Simulation summary

Compound	Space group	Method	Result
Na3GaAl2F12	C2	DFT-r2SCAN	formation energy from the elements -3.4 eV/atom
rhombohedral HfLuSbTe	R3m	DFT-PBEsol	magnetization M 0.0 μ_B/atom
orthorhombic SnMn₂S₄	Cmmm	DFT-r2SCAN	formation energy from the elements -0.8 eV/atom
orthorhombic LuTeCl	Pmmn	HSE06+D3	average volume per atom 30 Å³/atom
monoclinic HfThO₄	P2₁/c	DFT-r2SCAN	magnetization M 0.0 μ_B/atom
TcSn2	I4/m	PBEsol with the coupling to phonons	Sommerfeld coefficient 4.00 mJ/(mol K²)
orthorhombic TaCO₄	Cmmm	r2SCAN+rVV10	calculated energy gap 3.4 eV
K2MnP2	Ibam	r2SCAN, from the Fermi surface	average plasma frequency ωp 2.12 eV